Calculated properties

Calculations on neutral Nᵢ in BaCeN₂ in #194 (32-atom cell) with r2SCAN yield a total magnetization of the cell of 1 μB and a maximum spin magnetic moment on a single atom of 0.193 μB.
With PBEsol+DMFT, we obtain for Heusler Co₂MnGa in #225 a maximum long-time d-shell magnetic moment in the paramagnetic phase of 3.292 μB and an instantaneous d-shell moment (maximum over sites) of 3.505 μB.
With r2SCAN, we obtain for Sn3GeSi8 in P3m1 a lattice constant a of 4.059 Å and a cell length c of 19.95 Å.
Calculations on Mg₃AgCu₂ in #123 with PBEsol yield a formation enthalpy of -0.12 eV atom⁻¹.
Calculations on the Pd₆Al₅(001) surface in #71 (12.9 Å film) with PBEsol yield an E_surf of 1.42 J/m².
Calculations on the Cu₂GeTe₃(010) surface in #44 (18.8 Å film) with HSE12s yield a calculated bandgap energy of 0.00 eV.
With r²SCAN+D3(BJ), we obtain for S_F (site 1 of 2) in MgMoF₆ in #12 (1 in 24) a calculated largest energy gap near the Fermi level of 1.388 eV and a calculated gap between the highest occupied and lowest unoccupied levels of 0.591 eV.
Calculations on Hf₂Zr₄Si₃ in #38 with PET-MAD-S 1.6 (machine-learned potential) yield a polycrystalline transverse sound velocity of 2.925 km s⁻¹ and a θ_D from the mean sound velocity of 359.7 K.
Calculations on a neutral Zn vacancy in RbTlZn2Sb2 in P-3m1 (24-atom cell) with r2SCAN yield an average nearest-neighbor outward relaxation at the defect site of -0.060 Å and a maximum host-atom displacement of 0.157 Å.
With r²SCAN+D3(BJ), we obtain for neutral Va_V in VTaO₄ in #13 (24-atom cell, from the pure elements) an E_form of 5.27 eV.
With r2SCAN, we obtain for neutral Vac_Pt in Ta₆PtSn in #200 (32-atom cell) an average nearest-neighbor outward relaxation at the defect site of -0.054 Å and a maximum host-atom displacement of 0.072 Å.
With PBEsol, we obtain for LaY3Po4 in Pm-3m a bulk elastic modulus of 57 GPa.